DFT results

With r2SCAN on HSE06 geometries, we obtain for Y_{Si} in β-trisilicon tetranitride (charge 0, spin 1/2, about Cs symmetry, nucleus: Si with 4 N at 1.73 to 1.75 Å, 3.32 Å from the atom with the most spin, mean of 4 alike) a Voronoi atomic spin population ρ of 0.000 electrons.